Calculated properties

KF5 (P-1) by r2SCAN shifted to the HSE06 gap -> refractive index in the long-wavelength limit 1.69, high-frequency dielectric constant 2.93, index of refraction at 589 nm 1.76, birefringence in the long-wavelength limit 0.730, 589 nm birefringence 0.862, νd 12
orthorhombic Fe4 Se3 Te1 (Amm2) by r2SCAN+rVV10 shifted to the HSE06 gap -> refractive index in the long-wavelength limit 2.95, high-frequency dielectric constant 8.77, index of refraction at 589 nm 3.50, birefringence in the long-wavelength limit 0.692, 589 nm birefringence 1.077, direct-transition absorption onset at α = 1 × 10⁴ cm⁻¹ 1.92 eV
monoclinic Bi1 F7 Rb3 (Cm) by r2SCAN shifted to the HSE06 gap -> refractive index in the long-wavelength limit 1.58, high-frequency dielectric constant 2.49, index of refraction at 589 nm 1.51, birefringence in the long-wavelength limit 0.068, 589 nm birefringence 0.023, direct-transition absorption onset at α = 1 × 10⁴ cm⁻¹ 1.50 eV
K6FeF12 (R-3) by r2SCAN+U shifted to the HSE06 gap -> refractive index in the long-wavelength limit 1.43, high-frequency dielectric constant 2.05, index of refraction at 589 nm 1.47, birefringence in the long-wavelength limit 0.016, 589 nm birefringence 0.040, direct-transition absorption onset at α = 1 × 10⁴ cm⁻¹ 2.44 eV